Relaxed structures from a DFT study of these cases:
- Mg in place of one Si atom in the top plane of the Co/Si-terminated CoSi2(110) surface
- Mg in place of one Si atom 1.9 Å below the Co/Si-terminated CoSi2(110) surface
- Mg in place of one Si atom 3.8 Å below the Co/Si-terminated CoSi2(110) surface

They can include metastable forms, forms that only their symmetry keeps from distorting, and reference structures, such as a clean host or a free molecule. Many lattices were held, and may come from another functional. Learned potentials proposed many of the starting structures, and made any amorphous part.

A slab (24 Co, 1 Mg and 47 Si atoms), relaxed in rev-vdW-DF2 with the first 24 atoms held:
72
Lattice="9.2596 0 0 -3.0865 8.73 0 0 0 23" pbc="T T F"
Si 0.772 1.091 5.5
Co 3.086 1.091 5.5
Si 5.401 1.091 5.5
Co 0 3.274 5.5
Si 2.315 3.274 5.5
Si 6.945 3.274 5.5
Si -0.772 5.456 5.5
Si 3.858 5.456 5.5
Co 6.173 5.456 5.5
Si 0.772 7.639 5.5
Co 3.086 7.639 5.5
Si 5.402 7.639 5.5
Co 0 0 7.39
Si 2.315 0 7.39
Si 6.945 0 7.39
Si -0.772 2.183 7.39
Si 3.858 2.183 7.39
Co 6.173 2.183 7.39
Si 0.772 4.365 7.39
Co 3.087 4.365 7.39
Si 5.401 4.365 7.39
Si -2.315 6.548 7.39
Co 0 6.548 7.39
Si 2.315 6.548 7.39
Si 0.771 1.091 9.287
Co 3.091 1.082 9.282
Si 5.411 1.096 9.291
Co -0.001 3.268 9.313
Si 2.314 3.264 9.275
Si 6.946 3.279 9.283
Si -0.774 5.452 9.282
Si 3.855 5.459 9.278
Co 6.169 5.462 9.279
Si 0.768 7.628 9.288
Co 3.084 7.64 9.276
Si 5.401 7.649 9.29
Co -0.004 0.017 11.187
Si 6.946 0.008 11.165
Si -0.751 2.215 11.245
Si 3.864 2.18 11.173
Co 6.194 2.199 11.184
Si 0.767 4.354 11.21
Co 3.08 4.357 11.155
Si 5.393 4.369 11.16
Co -0.01 6.526 11.176
Si 2.309 6.54 11.155
Si 6.939 6.549 11.179
Si -0.774 8.711 11.158
Co 3.094 1.048 13.023
Co 6.13 5.473 13.037
Co 3.087 7.628 13.02
Si 0.781 1.068 13.077
Si 5.408 1.071 13.063
Si 2.333 3.257 13.063
Si 6.918 3.303 13.097
Si -0.792 5.45 13.105
Si 3.821 5.446 13.073
Si 0.78 7.596 13.076
Si 5.402 7.667 13.12
Co 0.031 3.298 13.168
Si 8.299 2.075 14.822
Si 3.846 2.167 14.933
Co 6.093 2.16 14.922
Si 5.317 4.342 14.905
Co 3.032 4.353 14.918
Co 0.028 6.525 14.93
Si 2.334 6.539 14.947
Si 6.943 6.544 14.913
Si -0.732 8.65 14.914
Co 0.043 0.03 14.995
Si 3.827 8.679 14.965
Mg 1.377 2.502 15.838

A slab (24 Co, 1 Mg and 47 Si atoms), relaxed in rev-vdW-DF2 with the first 24 atoms held:
72
Lattice="9.2596 0 0 -3.0865 8.73 0 0 0 23" pbc="T T F"
Si 0.772 1.091 5.5
Co 3.086 1.091 5.5
Si 5.401 1.091 5.5
Co 0 3.274 5.5
Si 2.315 3.274 5.5
Si 6.945 3.274 5.5
Si -0.772 5.456 5.5
Si 3.858 5.456 5.5
Co 6.173 5.456 5.5
Si 0.772 7.639 5.5
Co 3.086 7.639 5.5
Si 5.402 7.639 5.5
Co 0 0 7.39
Si 2.315 0 7.39
Si 6.945 0 7.39
Si -0.772 2.183 7.39
Si 3.858 2.183 7.39
Co 6.173 2.183 7.39
Si 0.772 4.365 7.39
Co 3.087 4.365 7.39
Si 5.401 4.365 7.39
Si -2.315 6.548 7.39
Co 0 6.548 7.39
Si 2.315 6.548 7.39
Si 0.772 1.09 9.285
Co 3.089 1.088 9.274
Si 5.405 1.09 9.286
Co -0.001 3.272 9.306
Si 2.312 3.27 9.283
Si 6.944 3.274 9.285
Si -0.774 5.452 9.283
Si 3.855 5.455 9.286
Co 6.169 5.458 9.274
Si 0.772 7.636 9.286
Co 3.085 7.637 9.291
Si 5.399 7.642 9.286
Co 9.252 0.007 11.182
Si -0.768 2.187 11.201
Si 3.86 2.196 11.157
Co 6.182 2.178 11.182
Si 0.77 4.362 11.21
Co 3.078 4.363 11.172
Si 5.395 4.355 11.151
Co 0.001 6.538 11.172
Si 2.312 6.543 11.177
Si -2.303 6.554 11.157
Si -0.779 8.72 11.15
Si 3.854 8.724 11.188
Co 3.089 1.093 12.987
Co 6.174 5.459 12.987
Si 0.779 1.071 13.097
Si 5.393 1.092 13.095
Co -0.009 3.26 13.09
Si 2.323 3.294 13.134
Si 6.923 3.273 13.097
Si 3.87 5.447 13.072
Si -0.755 5.47 13.135
Si 0.759 7.646 13.072
Co 3.076 7.623 13.065
Si 5.405 7.631 13.095
Si 8.391 2.046 14.827
Si 2.315 0.092 14.925
Si 3.799 2.151 14.935
Si 5.489 4.396 14.925
Si 2.261 6.471 14.915
Si 6.936 6.482 14.935
Co 6.12 2.167 14.966
Co 3.232 4.378 14.959
Co -0.035 6.689 14.96
Si 3.843 8.708 14.952
Co 6.176 8.675 14.966
Mg 0.684 4.24 15.402

A slab (24 Co, 1 Mg and 47 Si atoms), relaxed in rev-vdW-DF2 with the first 24 atoms held:
72
Lattice="9.2596 0 0 -3.0865 8.73 0 0 0 23" pbc="T T F"
Si 0.772 1.091 5.5
Co 3.086 1.091 5.5
Si 5.401 1.091 5.5
Co 0 3.274 5.5
Si 2.315 3.274 5.5
Si 6.945 3.274 5.5
Si -0.772 5.456 5.5
Si 3.858 5.456 5.5
Co 6.173 5.456 5.5
Si 0.772 7.639 5.5
Co 3.086 7.639 5.5
Si 5.402 7.639 5.5
Co 0 0 7.39
Si 2.315 0 7.39
Si 6.945 0 7.39
Si -0.772 2.183 7.39
Si 3.858 2.183 7.39
Co 6.173 2.183 7.39
Si 0.772 4.365 7.39
Co 3.087 4.365 7.39
Si 5.401 4.365 7.39
Si -2.315 6.548 7.39
Co 0 6.548 7.39
Si 2.315 6.548 7.39
Si 5.377 7.604 9.247
Si 0.777 1.097 9.284
Co 3.087 1.094 9.284
Si 5.402 1.094 9.291
Co 0.003 3.275 9.284
Si 2.316 3.274 9.285
Si 6.948 3.259 9.298
Co 6.174 5.44 9.283
Si -0.769 5.457 9.29
Si 3.854 5.45 9.29
Si 0.758 7.637 9.298
Co 3.071 7.634 9.283
Co 6.133 8.672 11.083
Si 3.861 2.186 11.171
Co 6.167 2.177 11.193
Si 8.486 2.184 11.185
Si 0.776 4.368 11.171
Co 3.089 4.366 11.178
Si 5.403 4.361 11.182
Co -0.002 6.539 11.193
Si 2.312 6.547 11.182
Si 6.945 6.543 11.177
Si -0.769 8.728 11.185
Si 3.855 8.727 11.177
Mg 0.77 1.088 13.111
Co 3.217 1.086 13.073
Si 5.475 1.098 13.136
Si 2.329 3.293 13.111
Si 6.927 3.273 13.118
Co -0.046 3.394 13.071
Si 3.85 5.442 13.109
Si -0.788 5.526 13.136
Co 6.162 5.459 13.057
Si 0.779 7.62 13.118
Co 3.094 7.629 13.057
Si 5.406 7.644 13.133
Si 3.883 2.229 14.908
Si 8.468 2.171 14.934
Si 0.807 4.401 14.909
Si -0.775 8.705 14.933
Co 6.192 2.191 15.02
Co 3.105 4.389 15
Si 5.418 4.371 14.952
Si 6.931 6.533 14.967
Co 0.003 6.566 15.02
Si 2.316 6.564 14.952
Si 3.85 8.712 14.966
Co 6.129 8.666 15.137

A slab (24 Co, 1 Mg and 47 Si atoms), relaxed in rev-vdW-DF2 with the first 24 atoms held:
72
Lattice="9.2596 0 0 -3.0865 8.73 0 0 0 23" pbc="T T F"
Si 0.772 1.091 5.5
Co 3.086 1.091 5.5
Si 5.401 1.091 5.5
Co 0 3.274 5.5
Si 2.315 3.274 5.5
Si 6.945 3.274 5.5
Si -0.772 5.456 5.5
Si 3.858 5.456 5.5
Co 6.173 5.456 5.5
Si 0.772 7.639 5.5
Co 3.086 7.639 5.5
Si 5.402 7.639 5.5
Co 0 0 7.39
Si 2.315 0 7.39
Si 6.945 0 7.39
Si -0.772 2.183 7.39
Si 3.858 2.183 7.39
Co 6.173 2.183 7.39
Si 0.772 4.365 7.39
Co 3.087 4.365 7.39
Si 5.401 4.365 7.39
Si -2.315 6.548 7.39
Co 0 6.548 7.39
Si 2.315 6.548 7.39
Co 6.145 5.417 9.242
Si 0.776 1.093 9.288
Co 3.095 1.103 9.279
Si 5.409 1.095 9.295
Co 0.004 3.272 9.28
Si 2.317 3.282 9.295
Si 6.943 3.269 9.298
Si -0.759 5.46 9.298
Si 3.854 5.453 9.298
Si 0.772 7.643 9.288
Co 3.084 7.642 9.28
Si 5.401 7.651 9.298
Si 2.322 0.01 11.185
Si 6.944 0.006 11.177
Co -0.032 0.117 11.208
Si 3.857 2.181 11.189
Co 6.163 2.18 11.205
Si 8.464 2.228 11.175
Si 0.778 4.366 11.177
Co 3.088 4.355 11.205
Si 5.392 4.352 11.222
Mg -2.314 6.548 11.248
Si 2.367 6.54 11.175
Co 0.121 6.556 11.208
Co -0.004 3.268 13.046
Co 3.083 7.632 13.046
Si 0.777 1.089 13.144
Co 3.095 1.103 13.06
Si 5.409 1.091 13.128
Si 6.939 3.233 13.141
Si 2.312 3.281 13.128
Si 3.822 5.437 13.14
Si -0.732 5.461 13.149
Si 0.768 7.643 13.144
Si 5.393 7.677 13.149
Co 6.126 5.389 13.246
Si -2.254 6.634 14.894
Co 0.011 0.032 15.029
Si 2.342 0.039 14.986
Co 6.177 2.13 15.021
Si -0.767 2.216 14.97
Si 3.836 2.15 14.99
Si 5.311 4.237 14.955
Si 0.718 4.35 14.965
Co 3.036 4.351 15.021
Co 0.027 6.568 15.029
Si 2.345 6.563 14.97
Si 3.862 8.674 14.965
